HfMoN₂ (space group P6̄m2, #187), under biaxial strain of +2% in the (0001) plane / DFT-r2SCAN / density of electronic states g(E) within roughly 0.2 eV on either side of the Fermi level 0.597 states/eV per atom / strain energy 12.86 meV atom⁻¹ / average in-plane stress (tensile positive) 9.624 GPa
C15 Mo₂Zr / DFT-PBE / density of electronic states g(E) within roughly 0.2 eV on either side of the Fermi level 0.557 states/eV per atom